the elementary step Ru(cyclo[CH2CHCHCHCHCH])(CO)3(ads) → Ru(CO)3(ads) + cyclo[CH2CHCHCHCHCH](ads) on the Ru(10-15) surface was studied in rev-vdW-DF2 (remark: this method puts whole depositions too far uphill), where its reaction energy with each species adsorbed separately equals -0.89 eV.

Tetrakis(ethylmethylamido)hafnium adsorbed on a full inhibitor layer of bis(dimethylamino)dimethylsilane (bound by SiMe2(NMe2)2 + H* → SiC4H12N* + C2H7N; 1.7 per nm²), less one molecule per cell, on a-HfO2 with a surface OH coverage of 6.7 per nm² (simulation cell cross-section 1.19 nm²) was studied in transition-state theory on optB88-vdW//r²SCAN+rVV10 (remark: not checked against measurements; crowded by its periodic images; one patch of a glass that a learned potential made; with estimated vibrations), where its Arrhenius Ea for molecular desorption at 250 °C equals 1.74 eV, its log10 of the rate coefficient for molecular desorption in s⁻¹ at 150 °C equals -0.3, its log10 of the rate coefficient for molecular desorption in s⁻¹ at 250 °C equals 3.7 and its log10 of the rate coefficient for molecular desorption in s⁻¹ at 350 °C equals 6.4.

Within transition-state theory on r²SCAN+rVV10 (no better than guessing on published processes), the initial uptake of bis(ethylcyclopentadienyl)ruthenium after the inhibitor acetic acid (100 Pa; a full layer wherever it stays) on bare Cu(111) versus methylated amorphous SiO2 (a model of SiOCH), with 2.8 Si-CH3 and 1.4 OH per nm² (precursor at 10 Pa) (remark: this method missed its lab check on sticking probabilities; first steps on ideal surfaces, not a film's selectivity; one patch of a glass that a learned potential made; the slab may have a lower form; this approach missed its lab check on selectivity; uptake on Cu(111) is rough) is found to have a log10 uptake rate on Cu(111) minus log10 uptake rate on SiOCH at 150 °C of -23.8, a log10 uptake rate on Cu(111) minus log10 uptake rate on SiOCH at 250 °C of -20.2 and a log10 uptake rate on Cu(111) minus log10 uptake rate on SiOCH at 350 °C of -17.6.

Within B3LYP-D4/C-PCM with no outer waters, C3H3N2(1−) (solvent: water) (singlet; ligand, in any protonation state: pyrazole) is found to have a harmonic frequency of the highest-energy normal mode of 3231 1/cm.

The reaction GeH4(g) → GeH3* + H* (dissociative adsorption; GeH3 goes to the Si atom and H to the As atom) at the two atoms of one dimer (bare Si and bare As) on clean Si(001)-(2×1) surface (periodic surface cell, 2.36 nm²) was studied in HSE06-D3(BJ)//r²SCAN+rVV10 (remark: r2SCAN+rVV10 missed its lab check on barriers; a lower path may exist; its electronic state is in doubt; other bonds change too; the product isn't quite the equation's), where its reverse activation barrier Ea(rev) equals 0.63 eV.

Within r²SCAN-D4//ωB97X-D3(BJ), the gas-phase dissociative ionization e⁻ + GaF3(thf) → GaF2(thf) + F⁺ + 2 e⁻ (thf: tetrahydrofuran) (remark: not checked against measurements) is found to have a thermodynamic threshold energy at 0 K of 23.03 eV.

Within ωB97M-V//ωB97X-D3(BJ), gaseous FeH (name: iron monohydride) is found to have a ΔE for cation relaxation from the neutral equilibrium structure of 0.00 eV and a negative-ion energy change on relaxing from the neutral's geometry of -0.04 eV.

Within rev-vdW-DF2, cleavage of hydrogen from surface-bound CH3CH2CH2C, with CH3CH2CHC and H both staying adsorbed, on θ-CuAl2(001) terminated by aluminum (remark: not checked against measurements) is found to have a reaction energy with each species adsorbed separately of 0.63 eV.

Within LAK on r²SCAN geometries, an O atom (bonded to 3 In and 1 Zn; 3.97 Å from the defect) at interstitial H (charge -1; as a hydroxyl; nearest metals Zn at 2.2 Å, In at 2.4 Å, In at 2.6 Å, In at 2.7 Å and Ga at 3.0 Å) in In-Ga-Zn oxide (amorphous, 3:1:2 metal atomic ratio) (remark: such values missed their lab check; a learned potential made the glass; metals trap two of the electrons, and in HSE06 such forms are almost never as stable as charge +1; the sign means little, as η is near 1) is found to have a C_Q(¹⁷O) of 1.71 MHz.

A Ni substitutional on Mo in 3R-MoS2 (R3m) (growth conditions chosen to minimise the dopant's formation energy, chemical potentials of -0.71 eV (Ni) and -2.27 eV (Mo) referenced to the elements) was studied in r²SCAN+rVV10 with HSE06 band edges (remark: not checked against measurements), where its energy of formation for net charge +1 with the electron chemical potential at the VBM equals 3.08 eV, its energy of formation for net charge 0 with the electron chemical potential at the VBM equals 3.11 eV, its energy of formation for net charge -1 with the electron chemical potential at the VBM equals 3.69 eV, its energy of formation for net charge -2 with the electron chemical potential at the VBM equals 4.91 eV and its E_form (EF at midgap) equals 2.98 eV.

acetic acid adsorbed on dried amorphous SiO2, with strained, exposed Si and 1.4 free OH per nm² (coverage 0.69 per nm², reacted: split into C2H3O2 (on Si) and H (on O), 1 O-H bond opened) was studied in ωB97M-V//r²SCAN+rVV10 (remark: the same calculation in r2SCAN+rVV10 missed its lab check; one small patch, and a learned potential made the glass; the surface is metastable, as it has a lower form; other products may be lower), where its energy change on reactive adsorption of the gas-phase molecule (negative if exothermic) equals -2.31 eV.

Within DD-PBE0, a single N-for-O substitution in an amorphous oxide with cation composition In:Ga:Zn = 2:1:1 (O site with d(O–Ga) = 1.84 Å, d(O–Zn) = 1.86 Å, d(O–In) = 2.14 Å in the defect-free cell) (remark: a learned potential made the glass; not checked against measurements, and a related check on crystals missed; a single hole may be bound too weakly; one site in one model; includes a lasting rearrangement of the glass) is found to have a donor ionization energy (+/0) of 0.47 eV and a (+/0) level relative to the valence band maximum of 2.77 eV.

Within r²SCAN, a H interstitial in TaB2 (P6/mmm) (ground-state configuration, H adjacent to 2 B and 3 Ta) (remark: the real crystal is probably full of vacancies, unlike this ideal one) is found to have a ħω_min of the three H normal modes (frozen host) of 57 meV, a H vibrational energy ħω (middle of three modes, frozen host lattice) of 190 meV and a highest vibrational mode energy ħω of H (host atoms fixed) of 190 meV.

Within r²SCAN, a Zn atom (bonded to 4 O; 2.59 Å from the defect) at interstitial H (charge -1; as a hydroxyl; nearest metals In at 2.4 Å, Zn at 2.5 Å, In at 2.6 Å, Zn at 2.6 Å and Ga at 3.5 Å) in amorphous In-Ga-Zn oxide (In:Ga:Zn = 1:1:4) (remark: such values missed their lab check; a learned potential made the glass; it may ionize in a larger cell; metals trap two of the electrons, and in HSE06 such forms are almost never as stable as charge +1) is found to have a ⁶⁷Zn quadrupolar coupling constant C_Q of -28.3 MHz and an EFG tensor asymmetry of 0.62.

a neutral In atom interacting with a neutral Pt atom in vacuum (lowest electronic state found, interaction energy divided by the bare nuclear Coulomb repulsion) was studied in scalar-relativistic r²SCAN (remark: not checked against measurements), where its screening function at an interatomic distance of 0.4 Å equals 0.0609, its screening function at an interatomic distance of 0.45 Å equals 0.0476, its screening function at an interatomic distance of 0.5 Å equals 0.0380, its screening function at an interatomic distance of 0.6 Å equals 0.0252, its screening function at an interatomic distance of 0.7 Å equals 0.0169 and its screening function at an interatomic distance of 0.8 Å equals 0.0114.

Within r²SCAN+rVV10, an N atom (in C6H18HfN3; bonded to 2 C and Hf) of the adsorbed product of the step Hf(NMe2)4 → Hf(NMe2)3* + NMe2* on clean TiN(100) (adsorbate coverage of 0.86 per nm²) (remark: the program warned about the relaxation's electronic state; the product may have lower forms) is found to have a shortest N–C bond of 1.44 Å, a N-C bond length (max) of 1.46 Å, a r(N-Hf) of 2.03 Å and a vertical offset Δz from the highest non-H atom of the pre-adsorption surface of 3.5 Å.